## ZrCuAl2 [R-3m, rhombohedral]
r2SCAN results
elastic constant (C11): 245 GPa
elastic constant (C12): 57.8 GPa
elastic constant (C13): 76.8 GPa
elastic constant (C33): 248 GPa
elastic constant (C44): 96.4 GPa
elastic constant (C14): -4.5 GPa